With r²SCAN, we obtain for NbN [Fm-3m, no. 225] (uniaxial tension along [111] superimposed on a constant hydrostatic tensile stress of 2 GPa, other stress components relaxed, stress and strain relative to the hydrostatic state) (remark: in r2SCAN the structure is unstable, or nearly so, even before it's strained) a distance between the Nb-N neighbours that the load stretches most (at 0% tensile strain) of 2.210 Å, a distance between the Nb-N neighbours that the load stretches most (at 1% tensile strain) of 2.212 Å, a distance between the Nb-N neighbours that the load stretches most (at 2.5% tensile strain) of 2.215 Å, a distance between the Nb-N neighbours that the load stretches most (at 5% tensile strain) of 2.221 Å, a distance between the Nb-N neighbours that the load stretches most (at 7.5% tensile strain) of 2.227 Å and a distance between the Nb-N neighbours that the load stretches most (at 10% tensile strain) of 2.235 Å.